Within r2SCAN molecular dynamics, the recoil ejection of Al from the surface of initially adsorbate-free Al(111) slab with O added at an areal density of 14.5 nm⁻² (outward normal kick of 10.19 eV, Al site with 9 Al-Al and 3 Al-O bonds to the surface, 0.72 Å down from the uppermost atom, 0.83 nm² surface cell at 0 K, one trajectory) is found to have a normal component of the Al kinetic energy after 6.4 fs of 9.43 eV, a normal component of the Al kinetic energy after 13.06 fs of 9.04 eV, a normal component of the Al kinetic energy after 18.69 fs of 8.61 eV, a normal component of the Al kinetic energy after 25.83 fs of 6.97 eV, a normal component of the Al kinetic energy after 32.57 fs of 5.23 eV and a normal component of the Al kinetic energy after 42.06 fs of 3.72 eV.